Simulation summary

Task: estimate the r²SCAN result for missing O atom with 2 H atoms added, near the boundary of amorphous Al2O3 on amorphous SiO2 (2.6 Å from interface 1 on the amorphous Al2O3 side) (remark: one site in one model; the passivant doesn't stay bonded at the defect; this method missed its lab check).
Answer: H-H bond length (charge state +2) 0.751 Å, harmonic H-H stretch wavenumber (charge state +2) 4261 cm-1, anharmonic H-H stretch wavenumber (charge state +2) 4015 cm-1, harmonic D-D stretch wavenumber (charge state +2) 3014 cm-1 and anharmonic D-D stretch wavenumber (charge state +2) 2890 cm-1